First-principles data

At the r2SCAN with HSE06 band edges level, NbNi3 on top of Ge(110) (remark: this method failed its lab check) shows a Schottky barrier Φn of 0.54 eV and a Schottky barrier Φp of 0.11 eV.
According to r2SCAN+rVV10 with HSE06 band edges, the interface between Au(001) and MgSiN2(100) has a Schottky barrier Φn of 3.65 eV.
According to r2SCAN with hybrid band edges, an amorphous Dy2Si2O7/3C-SiC gate stack (remark: a learned potential made the glass; this method failed its lab check; 4f levels left out) has a conduction band offset (Dy2Si2O7 minus 3C-SiC) of 3.267 eV and a valence band offset (barrier for holes from 3C-SiC into Dy2Si2O7) of 1.771 eV.
At the r2SCAN with HSE06 band edges level, TaSn2 on GaAs(001) (remark: this method failed its lab check) shows a Schottky barrier Φn of 0.69 eV and a Schottky barrier Φp of 0.54 eV.
According to r2SCAN with HSE06 band edges, NiSi2 on top of GaAs(100) (remark: this method failed a lab check: a barrier's change between two contacts on one III–V crystal; this method failed a lab check: a barrier's change between two nitrides or other such compounds on Si or Ge) has a Schottky barrier Φn of 0.90 eV and a Schottky barrier Φp of 0.32 eV.
According to r2SCAN+rVV10 with HSE06 band edges, Pnma TiB(101) on Pnma BaI2(001) (remark: this method failed a lab check: a barrier's change between two metals on one substrate) has a Schottky barrier Φn of 0.48 eV and a Schottky barrier Φp of 3.41 eV.
At the r2SCAN with HSE06 band edges level, ZrNi3 on top of CdZnTe2(110) (remark: this method failed its lab check) shows a Schottky barrier Φn of 0.27 eV and a Schottky barrier Φp of 1.20 eV.
At the r2SCAN with HSE06 band edges level, CoPt3 on 4H-SiC(0001) (remark: this method failed its lab check) shows a Schottky barrier Φn of 1.98 eV and a Schottky barrier Φp of 1.16 eV.
According to r2SCAN+rVV10 with HSE06 band edges, an In(001) contact to ML GaTe (remark: this method failed a lab check: a barrier's change between two contacts, against spectra) has a Schottky barrier Φn of 0.477 eV and a Schottky barrier Φp of 1.646 eV.
According to r2SCAN with HSE06 band edges, MgCu2 on top of ZnO(10-10) (remark: this method failed its lab check) has a Schottky barrier Φn of -0.02 eV and a Schottky barrier Φp of 2.52 eV.
At the r2SCAN+rVV10 with HSE06 band edges level, a Sn(101) contact to ML α-In2Se3 (tetrahedral In down) (remark: this method failed a lab check: a barrier's change between two contacts, against spectra) shows a Schottky barrier Φn of 0.324 eV and a Schottky barrier Φp of 1.213 eV.
At the r2SCAN+rVV10 with HSE06 band edges level, HfS3(001) [P21/m] covered by Sc3InN(110) [Pm-3m] (remark: this method failed a lab check: a barrier's change between two metals on one substrate) shows a Schottky barrier Φn of 0.03 eV and a Schottky barrier Φp of 1.91 eV.